Computed values

Formula	Symmetry	Case	Method	Remark	Smallest-magnitude principal value of the ²⁷Al hyperfine tensor [MHz]	Aluminum-27 A-tensor principal value ranked second by magnitude [MHz]	Largest-magnitude principal value of the ²⁷Al hyperfine tensor [MHz]
α-Al2O3	R-3c	Mg on Al's site next to Y on Al's site, charge +1, spin 1, about C1 symmetry, nucleus: Al with 6 O at 1.83 to 2.01 Å, 1.88 Å from the atom with the most spin	hybrid DFT (HSE06)	the isotropic part lacks core polarization	-11.7	-13.2	-13.7